We ran r2SCAN+rVV10 on the reaction Si-H + H2O → Si-OH + H2 of one molecule with one Si-H bond in SiN:H (amorphous, H content 20 at.%, model Si44N62H26) (at one 1.48 Å bond picked for a low transition state, with the attacked Si bonded to 1 H and 3 N, and the leaving H to 1 Si, at the transition state) (remark: the glass is a bond-switching model; other bonds change too) and found that its imaginary normal-mode frequency with the remainder of the glass matrix immobilized is 696 1/cm, its distance between the attacked Si and the leaving H is 1.69 Å, its r(Si_attacked–O_molecule) is 2.42 Å, its distance between the O of the molecule and the transferred H is 1.40 Å and its r(H···H) between the transferring and leaving atoms is 0.90 Å.
We ran r2SCAN+rVV10 on a free-standing (010) film of 6 cation layers cut from polar orthorhombic (Pca21) Hf0.5Zr0.5O2 (polar axis c, Hf and Zr in alternate planes, at -1.5% biaxial strain, bare) (remark: not checked against measurements; the k-mesh can miss a band edge) and found that its Eea relative to the bulk conduction-band edge (mean of both sides) is 3.00 eV.
When the reaction RuCp2 → C10H9Ru* + H* (by C-H scission; RuCp2 = bis(cyclopentadienyl)ruthenium) at a full inhibitor layer of pyridine (bound by pyridine → C5H4N* + ½ H2; 4.7 per nm²), less one molecule per cell, on pristine Cu(111) (supercell area of 1.48 nm²) is calculated with r2SCAN+rVV10, the Bader atomic charge of the Cu atom taking part in the reaction, at the transition state is 0.17 e, the Bader atomic charge of the C atom taking part in the reaction, at the transition state is -0.28 e and the Bader atomic charge of the H atom taking part in the reaction, at the transition state is -0.06 e.
We ran transition-state theory on optB88-vdW//r2SCAN+rVV10 on bis(ethylcyclopentadienyl)ruthenium adsorbed on a full inhibitor layer of (dimethylamino)dimethyl(octyl)silane (bound by SiMe2(nOct)(NMe2) + H* → SiC10H23* + C2H7N; 0.7 per nm²) on model SiOCH: methylated a-SiO2, 2.8 Si-CH3 nm⁻², 1.4 OH nm⁻² (supercell area of 1.45 nm²) (remark: not checked against measurements; one patch of a glass that a learned potential made; the slab may have a lower form; with estimated vibrations) and found that its Arrhenius E_des for intact molecular desorption at 250 °C is 0.81 eV, its lg(k_des/s⁻¹), molecular desorption, T = 150 °C is 8.5, its lg(k_des/s⁻¹), molecular desorption, T = 250 °C is 10.4 and its lg(k_des/s⁻¹), molecular desorption, T = 350 °C is 11.6.
When a substitutional ruthenium impurity at the aluminum site in cubic aluminium arsenide is calculated with DD-RSH-CAM, the Ru–As nearest-neighbour bond length for charge +1 is 2.37 Å, the magnitude of the Ru displacement from its lattice site for defect charge +1 is 0.06 Å, the Ru–As nearest-neighbour bond length for charge 0 is 2.39 Å, the magnitude of the Ru displacement from its lattice site for defect charge 0 is 0.07 Å, the Ru–As nearest-neighbour bond length for charge -1 is 2.41 Å and the magnitude of the Ru displacement from its lattice site for defect charge -1 is 0.01 Å.
We ran LAK on r2SCAN geometries on a Zn atom (bonded to 4 O; to 5 O without the defect; 3.85 Å from the defect) at an O vacancy holding one H (charge -1; as H on metal; the missing O was bonded to 2 In and 2 Zn; nearest metals In at 2.2 Å, In at 2.2 Å, Zn at 2.5 Å, Zn at 2.9 Å and Zn at 3.0 Å) in amorphous In-Ga-Zn-O (In:Ga:Zn = 2:1:2) (remark: such values missed their lab check; a learned potential made the glass; it may ionize in a larger cell; metals trap two of the electrons, and in HSE06 such forms are almost never as stable as charge +1; includes a lasting rearrangement of the glass) and found that its C_Q(⁶⁷Zn) is 33.6 MHz.
We ran HSE06 on a substitutional rhenium impurity at the zirconium site in monoclinic zirconium(IV) oxide (P21/c, monoclinic) and found that its Re–O nearest-neighbour bond length for charge +3 is 1.80 Å, its magnitude of the Re displacement from its lattice site for defect charge +3 is 0.04 Å, its Re–O nearest-neighbour bond length for charge +2 is 1.84 Å, its magnitude of the Re displacement from its lattice site for defect charge +2 is 0.05 Å, its Re–O nearest-neighbour bond length for charge +1 is 1.95 Å and its magnitude of the Re displacement from its lattice site for defect charge +1 is 0.05 Å.
When the decomposition of HCN* into CN* and H* over Ni/Si-terminated NiSi(010) (lattice constants ordered b < a < c) is calculated with optB88-vdW//rev-vdW-DF2 (remark: the same calculation in rev-vdW-DF2 missed its lab check; the surface itself rearranges), the energy barrier for the surface reaction from the adsorbed initial state is 1.24 eV and the saddle-point energy with respect to the gaseous reactant is -0.51 eV.
When an iron–boron defect pair (Fe(i)–B(Si)) in diamond cubic elemental silicon (Fd-3m, cubic) (charge +1, spin 2, about Cs symmetry, nucleus: Si with 1 B at 2.14 Å, 3 Si at 2.37 to 2.45 Å and 1 Fe at 2.64 Å, 2.64 Å from the atom with the most spin) is calculated with PBEsol on HSE06 geometries (remark: the isotropic part lacks core polarization), the ²⁹Si a_iso is -3.71 MHz and the ²⁹Si anisotropic hyperfine parameter b (with A∥ = a + 2b) is -0.59 MHz.
When N diffusion along the Σ11 (113)[1-10] symmetric tilt grain boundary in fcc Rh is calculated with PBEsol (remark: the same calculation in r2SCAN missed its lab check), the energy of N in the substitutional position above its ground-state configuration there is 1.22 eV and the energy difference between interstitial N and the most stable state of N there is 0.00 eV.
We ran optB88-vdW//rev-vdW-DF2 on *CH3C(CH2)OH → *CH3C(CH)OH + *H over Ru(0001) (remark: not checked against measurements) and found that its reaction energy relative to isolated adsorbed species, without coadsorbate interactions is -0.35 eV.
When carbon (C) (Fd-3m, cubic) (under uniaxial compression along [111], all other stress components relaxed) is calculated with r2SCAN, the compressive Cauchy stress at a compressive strain of 24% is 502.0 GPa, the compressive Cauchy stress at a compressive strain of 26% is 544.9 GPa, the compressive Cauchy stress at a compressive strain of 27.2% is 549.2 GPa, the compressive Cauchy stress at a compressive strain of 27.7% is 547.6 GPa, the compressive Cauchy stress at a compressive strain of 28% is 544.8 GPa and the compressive Cauchy stress at a compressive strain of 28.5% is 538.7 GPa.
When B_Si at the (011) twin boundary in C54 TiSi2 (most stable site, one solute atom per 1.13 nm², with a the shortest axis and c the longest) is calculated with r2SCAN, the shortest B-Si distance from the solute is 2.07 Å, the shortest B-Ti distance from the solute is 2.42 Å, the Bader charge of the boron solute is -1.16 e and the Voronoi cell volume of the B solute is 12.7 Å^3.
When the reaction Al(MeCp)(CH3)* → Al(CH3)* + (MeCp)* on Al/Sc-terminated Al3Sc(111) is calculated with RPBE//rev-vdW-DF2 (remark: this method puts whole depositions too far uphill), the reaction energy relative to isolated adsorbed species, without coadsorbate interactions is -0.92 eV.
We ran HSE06 on r2SCAN+rVV10 geometries on vacancy-compensated Sr-doped Hf0.5Zr0.5O2 (monoclinic, P21/c) with 3.12% Sr on cation sites and 1.56% vacancies on O sites (lattice-matched to the polar phase's (111) plane under +1% biaxial strain, own minimum-energy orientation, cation disorder from a single Zr16Hf15SrO63 SQS) (remark: not checked against measurements) and found that its calculated band gap (counting any defect levels) is 5.15 eV.
We ran r2SCAN ΔSCF on r2SCAN+rVV10 geometries on a surface Ru atom (bonded to 6 Al and 4 Ru, and to Br of the adsorbate; 0.1 Å above the adsorbate-free surface's top heavy atom; one of 5 alike) beside reacted TiBr4 (split into Br3Ti (on Al and Ru) and Br (on Ru)) on bare, unpassivated (110) RuAl (adsorbate coverage of 1.00 per nm²) (remark: its lab check passed, but had no case like this; its calibration, in a metal, may not carry over; other products may be lower) and found that its Ru 3d5/2 core-level binding energy relative to EF (calibrated against one experimental peak) is 278.70 eV.
When the gas-phase ion-pair formation e⁻ + AlCl3(NHMe2) → AlCl3⁻ + HNMe2⁺ + e⁻ is calculated with PBE0-D3(BJ)//ωB97X-D3(BJ) (remark: not checked against measurements), the thermochemical reaction threshold ΔE(0 K) is 8.45 eV.
We ran CCSD(T)//PBE0-D3(BJ) on the gas-phase reaction Ta(CH3O)5 → Ta(CH3O)3(HCHO) + CH3OH (remark: the same calculation in ωB97M-V missed its lab check on main-group barriers) and found that its Eyring activation enthalpy at 298 K (single step) is 190.2 kJ mol⁻¹.
We ran PBEsol ΔSCF on r2SCAN+rVV10 geometries on a Mo atom (bonded to 4 N) of gaseous bis(tert-butylimido)bis(dimethylamido)molybdenum (Mo(NtBu)2(NMe2)2) (isolated molecular species) (remark: its lab check passed, but lacked some of these elements; less sure for a transition metal in a compound) and found that its core-level Mo 3d5/2 binding-energy shift (relative to Mo bonded to 6 C in gaseous hexacarbonylmolybdenum) is 0.04 eV.
We ran scalar-relativistic ωB97M-V on an isolated S⁰–W⁰ atom pair (lowest electronic state found, head-on collision, vs. center-of-mass energy) (remark: not checked against measurements; lacks spin-orbit coupling, which matters here) and found that its closest-approach distance at 1 eV is 1.638 Å, its closest-approach distance at 3 eV is 1.590 Å, its closest-approach distance at 10 eV is 1.475 Å, its closest-approach distance at 30 eV is 1.300 Å, its closest-approach distance at 100 eV is 1.048 Å and its closest-approach distance at 300 eV is 0.816 Å.
When the gas-phase dissociation RuEt(CO)2⁺ → Ru(CO)2⁺ + C2H5 is calculated with ωB97M-V//ωB97X-D3(BJ) (remark: not checked against measurements), the 0 K dissociation energy is 2.85 eV.
When an O atom (bonded to 2 In, 1 Ga and 1 Zn at 1.85 to 2.38 Å) in melt-quenched amorphous InGaZnO4 (quench rate 3 K/ps) (pristine structure from quench run 8) is calculated with HSE06 on r2SCAN geometries (remark: such values missed their lab check; a learned potential made the glass), the ¹⁷O NMR quadrupolar coupling parameter C_Q is -1.68 MHz.
We ran binary-encounter-Bethe (BEB) theory on Hartree-Fock orbitals with an ωB97M-V threshold on gaseous SiHF (name: fluorosilylene) and found that its maximum total electron ionization cross section σ_max is 4.53 Å².
When aqueous [In(C9H6NO)(H2O)4]²⁺ (octahedral, singlet, ligand bound by 1 phenolic O and 1 ring N; ligand, in any protonation state: 8-hydroxyquinolinate) is calculated with ωB97M-V/SMD//B3LYP-D4 with no outer waters (remark: a structure keeps a stray imaginary mode), the highest occupied molecular orbital (HOMO) energy is -8.131 eV, the LUMO eigenvalue (state may have diffuse character) is -0.160 eV, the continuum solvation energy is -908.4 kJ mol⁻¹ and the dipole moment relative to the centre of mass is 20.92 D.